DFT results

When an isolated pair of neutral C and V atoms (lowest electronic state found) is calculated with scalar-relativistic r2SCAN, the highest occupied one-electron energy level at an internuclear separation of 0.8 Å is -2.10 eV, the highest occupied one-electron energy level at an internuclear separation of 0.9 Å is -1.70 eV, the highest occupied one-electron energy level at an internuclear separation of 1 Å is -2.81 eV, the highest occupied one-electron energy level at an internuclear separation of 1.1 Å is -2.73 eV, the highest occupied one-electron energy level at an internuclear separation of 1.2 Å is -2.97 eV and the highest occupied one-electron energy level at an internuclear separation of 1.3 Å is -3.36 eV.
We ran r2SCAN+rVV10 on rev-vdW-DF2 geometries on an ordered monolayer of the carboxylic acid C12H24O3 (R-COOH → RCOO* + ½ H2, R = 11-hydroxyundecyl) on bare (110)-oriented molybdenum surface (4.77 molecules/nm², 1 per cell) (remark: not checked against measurements) and found that its φ (uncoated substrate) is 4.76 eV.
We ran LAK on r2SCAN geometries on an O atom (bonded to 2 In, 1 Ga and 1 Zn; to 2 In and 1 Zn without the defect; 3.42 Å from the defect) at interstitial H (charge -1; as a hydroxyl; nearest metals Zn at 2.5 Å, Ga at 2.5 Å, Zn at 2.5 Å, In at 2.6 Å and In at 2.8 Å) in amorphous 3:1:1 indium-gallium-zinc oxide (remark: such values missed their lab check; a learned potential made the glass; it may ionize in a larger cell; metals trap two of the electrons, and in HSE06 such forms are almost never as stable as charge +1; includes a lasting rearrangement of the glass) and found that its ¹⁷O quadrupolar coupling constant C_Q is 2.85 MHz.
When the aqueous cleavage of the In-O bond of In(OH)2(H2O)-OZn(OH)(H2O)2 (a cluster model of an oxide of In, Ga, Zn or Sn, such as IGZO or ITO) by F⁻ (with 3 extra explicit water molecules and 1 M etchant, route where the new group first attaches to the metal) is calculated with r2SCAN-D4/SMD//B3LYP-D4 (remark: this method missed its lab check; the metal has fewer neighbors than in many solids, so may react far more easily than its film; the metal may hold too few waters; ωB97M-V's barriers on metals are below measured ones; forms with a further bridge, which can be much lower, were left out), the maximum Gibbs energy rise from the reactants or any minimum to a later transition state at 25 °C is 38.4 kJ mol⁻¹ and the log10 of the Eyring rate constant per bond (s⁻¹) at 25 °C and 1 M etchant is 6.1.
We ran r2SCAN + T-matrix and Boltzmann transport on a Ti atom occupying a Zn lattice site (Ti_Zn) in B4 ZnO (q = +2, without phonon-carrier scattering, orientational average) (remark: this method missed its lab check on dopants that give free carriers; the defect's scattering is probably a little low) and found that its defect concentration n_d that lowers κ_L by 10% at room temperature is 3.2e+19 per cm³ and its defect concentration n_d that lowers κ_L by 50% at room temperature is 4.5e+20 per cm³.
When an N atom (bonded to H and 2 C) of gaseous diethylamine (HNEt2) (free gas-phase molecule) is calculated with PBEsol ΔSCF on r2SCAN+rVV10 geometries, the vacuum-referenced N 1s core-level binding energy calibrated against one experimental peak is 404.54 eV and the N 1s CLS relative to N coordinated to 3 H in an isolated NH3 molecule is -0.98 eV.
We ran LC-ωPBE-D3(BJ)/SMD//B3LYP-D4 with no outer waters and a literature proton hydration energy on the electrode reaction [AuCl2(H2O)2]⁺ + 2 e⁻ = [AuCl2]⁻ + 2 H2O in water (remark: the same calculation in ωB97M-V/SMD missed its lab check; the method's mean absolute error on like measurements is 0.44 V) and found that its E°_red (vs. SHE) is 1.64 V.
We ran r²SCAN on an excess fluorine atom in a-WSi2 (averaged over supercells, no ZPE correction) (remark: not checked against measurements; a cell of the glass isn't fully settled; a most stable site has a host atom moved to another place, and a lower one may have been missed; a learned potential made the glass) and found that its solution energy per atom at the energetically most favourable site, relative to F2(g) is -2.62 eV.
When Zr on In's site in zinc-blende InP [F-43m] is calculated with HSE, the minimum Zr–P interatomic distance in charge state +1 is 2.52 Å and the off-center displacement of Zr (charge state +1) is 0.09 Å.
When a P–P defect pair (P_Si–P_Si) in alpha-quartz SiO2 [P3221] (charge +1, spin 1/2, about C1 symmetry, nucleus: O with 1 P at 1.55 Å and 1 Si at 1.67 Å, 4.24 Å from the atom with the most spin) is calculated with DD-PBE0 on HSE06 geometries (remark: this charge is never the stable one), the isotropic part of the ¹⁷O hyperfine tensor is -5.51 MHz, the anisotropic part b of the ¹⁷O hyperfine interaction (A∥ = a_iso + 2b) is -2.81 MHz, the ¹⁷O quadrupolar coupling constant C_Q is -7.08 MHz and the net spin within the atom's Voronoi cell is 0.014 electrons.
When MoOCl4 adsorbed on a full inhibitor layer of ethanol (bound by EtOH + OH* → C2H5O* + H2O; 5.4 per nm²) on OH-terminated amorphous Al2O3 (7.2 OH nm⁻²) (cell footprint 1.11 nm², gas pressure set to 10 Pa) is calculated with transition-state theory on HSE06-D3(BJ)//r2SCAN+rVV10 (remark: not checked against measurements; one patch of a glass that a learned potential made; the slab has a lower form; with estimated vibrations), the log10(equilibrium coverage) of the molecularly adsorbed species at 400 °C, as a fraction of sites and with reactions neglected is -9.6.
We ran r²SCAN on ScNi2Ga [Fm-3m] (remark: not checked against measurements) and found that its percentage Sc s character of the projected density of states at the Fermi level is 1 %, its Sc d contribution to the projected density of states at the Fermi level is 20 %, its percentage Ni s character of the projected density of states at the Fermi level is 4 %, its Ni p contribution to the projected density of states at the Fermi level is 3 %, its Ni d contribution to the projected density of states at the Fermi level is 52 % and its percentage Ga s character of the projected density of states at the Fermi level is 2 %.